Computed values

crystal	symmetry	theory	net moment [μB per atom]
SnAl₂S₄	Fddd	r2SCAN+rVV10	0.00
LiAl5As4S2	Pmc21	r2SCAN+rVV10	0.00
Bi₂Ge₃Te₆	R-3m	r2SCAN+rVV10	0.00
AlSr₃LiSb₂Se₂	P2₁/c	r2SCAN+rVV10	0.00
Ti2GeSeS4	P21/m	HSE06 hybrid DFT	0.00
K₄H₃N₇O₂₁	P1	r2SCAN+rVV10	0.00
Mg2TlSn2As5	C2221	r2SCAN+rVV10	0.00
Nb3Pd7Te2	Immm	DFT (PBEsol)	0.00
Os₂SiS₃	P-1	r2SCAN+rVV10	0.00
Nb₂Ba₂O₇	Imma	r2SCAN+rVV10	0.00
Bi₂MnY	P6₃/mmc	r2SCAN meta-GGA	0.97
LiAuO2	P42/mmc	r2SCAN meta-GGA	0.00
PbBe2Si2O7	Pmn21	r2SCAN meta-GGA	0.00
Sn₂InCuPt₂Hf₃	Imm2	r2SCAN meta-GGA	0.00
Pd5GeTe2	I4/mmm	r2SCAN meta-GGA	0.00
CaRb₂Br₂F₂	I4/mmm	r2SCAN+rVV10	0.00